DFT results

When the reaction O-SiMe2(NMe2)* + NH2 → O-SiMe2(NMeCH2)* + NH3 (hydrogen abstraction by a radical; following O-H* + SiMe2(NMe2)2 → O-SiMe2(NMe2)* + HNMe2; the grafted Si is bonded to one O of the surface) on low-cristobalite SiO2(101) with 4.9 single silanol groups per square nanometre (1.63 nm² cell) is calculated with HSE06-D3(BJ)//r2SCAN+rVV10 (remark: not checked against measurements), the precursor-state adsorption energy before reaction (negative = bound) is -0.10 eV, the energy of reaction between isolated reactants and isolated products is -0.62 eV, the energy change from separated reactants to products still adsorbed on the surface is -0.79 eV and the E_des of the gaseous product is 0.17 eV.